First-principles data

We ran r²SCAN on B2 nickel monosilicide (Pm-3m, No. 221) and found that its density is 6.57 g/cm³, its energy above competing phases is 240 meV/atom, its cohesive energy is 4.88 eV/atom and its states at Fermi level is 0.21 per eV per atom. When NiSi (orthorhombic, Pnma) is measured, the density is 5.92 g/cm³ (theoretical density). We ran r²SCAN on YTa7O19 (yttrium heptatantalate) (P-6c2, No. 188) and found that its density is 8.29 g/cm³, its energy above competing phases is -4 meV/atom and its cohesive energy is 7.41 eV/atom. We ran r2SCAN+rVV10 on chalcopyrite cadmium germanium diarsenide (I-42d, No. 122) and found that its density is 5.58 g/cm³, its energy above competing phases is -15 meV/atom and its cohesive energy is 3.01 eV/atom. Measurements on it find a density of 5.6 g/cm³ (crystalline state). When Ba4InBi4 (P4_2/nmc, No. 137) is calculated with r²SCAN, the density is 6.35 g/cm³, the energy above competing phases is 43 meV/atom, the cohesive energy is 3.16 eV/atom and the states at Fermi level is 0.55 per eV per atom. We ran r2SCAN+rVV10 on Be5Te3Se2 (C2) and found that its density is 4.80 g/cm³, its energy above competing phases is 27 meV/atom and its cohesive energy is 3.85 eV/atom. We ran r²SCAN on Rh2SnSi (Pmmn) and found that its density is 8.89 g/cm³, its energy above competing phases is -16 meV/atom, its cohesive energy is 5.38 eV/atom and its states at Fermi level is 0.29 per eV per atom. When MnIn6Bi2 (Amm2) is calculated with r2SCAN+rVV10, the density is 8.15 g/cm³, the energy above competing phases is 83 meV/atom, the cohesive energy is 2.65 eV/atom and the states at Fermi level is 0.47 per eV per atom. We ran r²SCAN on FeB-type YNi (no spin) and found that its density is 6.10 g/cm³ and its states at Fermi level is 0.696 per eV per atom. When TaV2N3 (C2/m, No. 12) is calculated with r²SCAN, the density is 9.13 g/cm³ and the energy above competing phases is 93 meV/atom. When BaMn2O(PO4)2 (C2, No. 5) is calculated with r2SCAN+U, the density is 4.03 g/cm³ and the energy above competing phases is 31 meV/atom. We ran r2SCAN+rVV10 on Pb(OH)Cl (lead chloride hydroxide) (C2/m, No. 12) and found that its density is 6.25 g/cm³, its energy above competing phases is -32 meV/atom and its cohesive energy is 3.73 eV/atom. Experiment gives it a density of 6.05 g/cm³ (paralaurionite, single crystal, 288 K, specific gravity). We ran r²SCAN on V6MnGa (Pm-3, No. 200) and found that its density is 6.77 g/cm³, its energy above competing phases is 27 meV/atom, its cohesive energy is 4.42 eV/atom and its states at Fermi level is 0.55 per eV per atom.